Crystal, Symmetry, System, Theory, Outer atoms move out from slab middle (Ba) [Å]
orthorhombic BaNi2Si, "Pmmn, No. 59", "(0 0 1) slab, outermost layer Ba, subsurface Ni2Si", DFT-r2SCAN, -0.11